Computed values

KFeO6I (P312), at 5 GPa | DFT (PBEsol) | optical reflectance for 589 nm light: 26.16 % | 589 nm refractive index: 3.051 | optical constant k at λ = 589 nm: 0.341 | 193 nm refractive index: 1.554 | optical constant k at λ = 193 nm: 1.039
TiMo2CrN4 (P3m1) | r2SCAN meta-GGA | optical reflectance for 589 nm light: 65.70 % | 589 nm refractive index: 2.432 | optical constant k at λ = 589 nm: 4.073 | 193 nm refractive index: 2.196 | optical constant k at λ = 193 nm: 1.725
Cr3VAl4 (P4/mmm) | r2SCAN meta-GGA | optical reflectance for 589 nm light: 50.93 % | 589 nm refractive index: 3.710 | optical constant k at λ = 589 nm: 2.839 | 193 nm refractive index: 2.449 | optical constant k at λ = 193 nm: 2.006
InLuGe2O7 (C2/m), using the InScGe2O7 cell parameters | HSE06 hybrid DFT | optical reflectance for 589 nm light: 8.845 % | 589 nm refractive index: 1.847 | optical constant k at λ = 589 nm: 0.000 | 193 nm refractive index: 2.174 | optical constant k at λ = 193 nm: 0.226
NaPrRuH6 (P4/nmm) | DFT (PBEsol) | optical reflectance for 589 nm light: 19.51 % | 589 nm refractive index: 2.519 | optical constant k at λ = 589 nm: 0.369 | 193 nm refractive index: 2.114 | optical constant k at λ = 193 nm: 1.264
ZnTi2O4 (Cmcm) | r2SCAN meta-GGA | optical reflectance for 589 nm light: 40.12 % | 589 nm refractive index: 1.252 | optical constant k at λ = 589 nm: 1.814 | 193 nm refractive index: 2.351 | optical constant k at λ = 193 nm: 1.036
Cd3MnS3Se (P4/mmm) | TM (remark: not the ground state) | optical reflectance for 589 nm light: 29.62 % | 589 nm refractive index: 3.385 | 193 nm refractive index: 1.496 | optical constant k at λ = 193 nm: 1.860
silver aluminium diselenide (Amm2) | r2SCAN meta-GGA | optical reflectance for 589 nm light: 22.05 % | 589 nm refractive index: 2.745 | optical constant k at λ = 589 nm: 0.246 | 193 nm refractive index: 2.216 | optical constant k at λ = 193 nm: 1.918 [observed: AgAlSe2 (chalcopyrite, I-42d): refractive index 2.47]
Y4LuP5 (I4/m) | r2SCAN meta-GGA | optical reflectance for 589 nm light: 36.00 % | 589 nm refractive index: 3.277 | optical constant k at λ = 589 nm: 1.480 | 193 nm refractive index: 1.955 | optical constant k at λ = 193 nm: 2.022
Ag2WBr6 (R-3), +1.5% biaxial strain in (0001), no Poisson relaxation | r2SCAN+rVV10 | optical reflectance for 589 nm light: 14.29 % | 589 nm refractive index: 1.976 | optical constant k at λ = 589 nm: 0.604 | 193 nm refractive index: 2.360 | optical constant k at λ = 193 nm: 0.986
MgPd3Cu2 (P-3m1), biaxially strained by +4.5% in the (10-10) plane | AM05 | optical reflectance for 589 nm light: 59.07 % | 589 nm refractive index: 2.320 | optical constant k at λ = 589 nm: 3.413 | 193 nm refractive index: 1.138 | optical constant k at λ = 193 nm: 1.316
AlGaB4 (Immm) | r2SCAN meta-GGA | optical reflectance for 589 nm light: 76.07 % | 589 nm refractive index: 1.659 | optical constant k at λ = 589 nm: 4.546 | 193 nm refractive index: 3.034 | optical constant k at λ = 193 nm: 2.436
D022 NbPd3 (I4/mmm), +2.4% biaxial strain in the (001) plane | TM | optical reflectance for 589 nm light: 56.35 % | 589 nm refractive index: 5.311 | optical constant k at λ = 589 nm: 2.974 | 193 nm refractive index: 0.807 | optical constant k at λ = 193 nm: 2.251
IrRuO3 (Pm-3m) | DFT (PBEsol) (remark: doubtful: two programs disagree under PBEsol) | optical reflectance for 589 nm light: 78.31 % | 589 nm refractive index: 0.780 | optical constant k at λ = 589 nm: 3.349
ZrPt6Cu (P4/mmm), at 8 GPa | optPBE-vdW | optical reflectance for 589 nm light: 60.46 % | 589 nm refractive index: 4.600 | optical constant k at λ = 589 nm: 3.895 | 193 nm refractive index: 1.353 | optical constant k at λ = 193 nm: 1.868
Si2Se3 (P-31m), using the Si2Te3 cell parameters | r2SCAN+rVV10 | optical reflectance for 589 nm light: 30.81 % | 589 nm refractive index: 3.328 | optical constant k at λ = 589 nm: 0.713 | 193 nm refractive index: 1.706 | optical constant k at λ = 193 nm: 2.038
zinc-blende MgSe (F-43m), +3% biaxial strain in the (001) plane, other dimensions held | HSE06+BSE | optical reflectance for 589 nm light: 18.22 % | 589 nm refractive index: 2.489 [observed: unstrained MgSe (phase not stated): refractive index 2.44 (at 589 nm)]
antiperovskite Sr3SnO, biaxially strained by -2% in the (001) plane | EV93 | optical reflectance for 589 nm light: 35.32 % | 589 nm refractive index: 3.220 | optical constant k at λ = 589 nm: 1.451 | 193 nm refractive index: 0.926 | optical constant k at λ = 193 nm: 1.401
HfZr3O8 (I-42m), biaxially strained by +1.5% in the (100) plane | HSE06 hybrid DFT | optical reflectance for 589 nm light: 13.59 % | 589 nm refractive index: 2.168 | optical constant k at λ = 589 nm: 0.000 | 193 nm refractive index: 2.949
Zr3Pd3Al2Ga (Amm2) | DFT (PBEsol) | optical reflectance for 589 nm light: 59.01 % | 589 nm refractive index: 3.446 | optical constant k at λ = 589 nm: 3.722 | 193 nm refractive index: 1.351 | optical constant k at λ = 193 nm: 2.057
Ba3Al2O6 (I4/mmm) | DFT (PBEsol) | optical reflectance for 589 nm light: 14.07 % | 589 nm refractive index: 2.201 | optical constant k at λ = 589 nm: 0.007 | 193 nm refractive index: 2.458 | optical constant k at λ = 193 nm: 0.589 [observed: Ba3Al2O6 (Pa-3): refractive index 1.735 (at 589 nm)]
MgVO3 (Cmcm), biaxially strained by -2% in the (010) plane | rSCAN | optical reflectance for 589 nm light: 15.73 % | 589 nm refractive index: 2.279 | optical constant k at λ = 589 nm: 0.256 | 193 nm refractive index: 1.932 | optical constant k at λ = 193 nm: 0.932
Mn3AuN (P-4m2), -1.5% biaxial strain in the (110) plane | r2SCAN meta-GGA | optical reflectance for 589 nm light: 46.27 % | 589 nm refractive index: 2.686 | optical constant k at λ = 589 nm: 2.532 | 193 nm refractive index: 1.694 | optical constant k at λ = 193 nm: 1.842
CaIrPd (Imma) | DFT (PBEsol) | optical reflectance for 589 nm light: 61.79 % | 589 nm refractive index: 2.535 | optical constant k at λ = 589 nm: 3.747 | 193 nm refractive index: 1.430 | optical constant k at λ = 193 nm: 1.609